DFT results

Task: estimate the r2SCAN+rVV10 result for AuIn5Se8 (space group P-42m).
Answer: selenium 4p band centre (filled states only, valence band top at zero) -3.00 eV